Simulation summary

Task: estimate the LDA result for Cd2MnNiO4 (P3m1, no. 156) (m/n superlattice, m = 1, n = 1) (remark: not the ground state).
Answer: calculated E_g 0.00 eV

Q: What does r²SCAN give for TaWCN (Pmm2, no. 25)?
A: The mean atomic volume is 10.7 Å3/atom.

Task: estimate the PBE result for Y3Ge2F (P-4m2).
Answer: enthalpy of formation -1.33 eV per atom

Task: estimate the LDA result for Y4AlInN6 (Pmmn, no. 59) (m/n superlattice, m = 2, n = 2) (remark: doubtful: it includes the strain energy of another functional's geometry).
Answer: enthalpy of formation -1.55 eV per atom

Q: What does PBE+D3(BJ) give for Hg2MgZnSe2Te2 (Pmm2) (1 + 1 superlattice) (remark: doubtful: it includes the strain energy of another functional's geometry)?
A: The enthalpy of formation is -0.40 eV per atom.

Q: What does PBE give for Nb2CN (Pmm2, no. 25)?
A: The mean atomic volume is 11.2 Å3/atom.

Q: What does LDA give for In3PAs2 (Imm2, no. 44)?
A: The enthalpy of formation is -0.22 eV per atom.

Q: What does PBEsol give for hexagonal FeTe (P63/mmc)?
A: The net magnetization is 0.72 μB/atom.